First-principles data

1. (100)-oriented Si₀.₅Ge₀.₅ with a 2×1 surface whose dimer atoms each carry one H, etch step (*Ge)(*Si)Ge(OH)2 + H2O(g) + H2O(g) → (*Si)Ge(OH)3 + *GeH + H2O(g) (H2O breaking the Ge-Ge back bond, with a second H2O as the proton's relay; once the site has reacted with 1 H2O), reacting Ge with initial Ge–O 1.79, 1.80 Å, Ge–Si 2.40 Å and Ge–Ge 2.44 Å, 2.44 Å bond cleaved, 1.22 nm² supercell: HSE06-D3(BJ)//r2SCAN+rVV10 with a ωB97M-V cluster correction (remark: not checked against measurements; one random arrangement of the alloy) co-adsorption energy of both molecules before reaction (negative if bound) -1.00 eV, reaction energy (from the separated reactants to the separated products) 0.22 eV, reaction energy (from the separated reactants to the adsorbed products, before desorption) -0.20 eV, desorption energy of the gaseous product 0.42 eV
2. α-cristobalite SiO₂(101) surface with 4.9 NH₂ groups per nm², etch step (*O)SiF3 + HF(g) + H2O(g) → *OH + H2O(g) + SiF4(g) (HF breaking the last Si-O back bond, with H2O as the proton's relay; once the site has reacted with 2 HF), simulation cell of 1.63 nm²: RPBE//r2SCAN+rVV10 (remark: not checked against measurements; a proton is already shared or passed in the adsorbed state; the surface is metastable, as it has a lower form) co-adsorption energy of both molecules before reaction (negative if bound) -0.66 eV
3. α-Al₂O₃(11̄02) hydroxylated to 4.1 terminal OH and 4.1 bridging OH per nm², etch step *Al + *OH + HF(g) + H2O(g) → *Al-F + H2O(g) + H2O(g) (HF turning OH into H2O, with H2O as the proton's relay), simulation cell of 1.22 nm²: HSE06-D3(BJ)//r2SCAN+rVV10 (remark: not checked against measurements) co-adsorption energy of both molecules before reaction (negative if bound) -2.65 eV, reaction energy (from the separated reactants to the separated products) -0.51 eV, reaction energy (from the separated reactants to the adsorbed products, before desorption) -4.12 eV, desorption energy of both gaseous products 3.61 eV
4. amorphous Si₂N₂O surface with 1.7 NH₂/nm², 3.4 OH/nm² and 3.4 NH/nm², etch step (*N)(*O)2Si(NH2) + HF(g) + H2O(g) → (*O)2SiF(NH2) + *NH + H2O(g) (HF breaking the Si-N back bond, with H2O as the proton's relay), reacting Si: initial d(Si-O) = 1.63, 1.64 Å, d(Si-N) = 1.71, 1.72 Å, 1.72 Å bond broken, 1.18 nm² supercell: rev-vdW-DF2//r2SCAN+rVV10 (remark: not checked against measurements; one patch of a glass that a learned potential made; one site of one small amorphous model; the surface is metastable, as it has a lower form) co-adsorption energy of both molecules before reaction (negative if bound) -1.64 eV